Crystal & System & Theory & Remark & ¹⁷O quadrupolar coupling constant C_Q [MHz] & Quadrupolar asymmetry parameter η$_{Q}$ \\
\hline
amorphous InGaZnO4 & O atom (bonded to 3 In and 1 Ga; 2.70 Å from the defect) at interstitial H (charge -1; as a hydroxyl; nearest metals Ga at 2.3 Å, Ga at 2.4 Å, Ga at 2.7 Å, Zn at 2.7 Å and Zn at 2.7 Å) & DFT (r2SCAN) & such values missed their lab check; a learned potential made the glass; the structure isn't a minimum in HSE06; it may ionize in a larger cell; metals trap two of the electrons, and in HSE06 such forms are almost never as stable as charge +1; includes a lasting rearrangement of the glass & -2.10 & 0.49 \\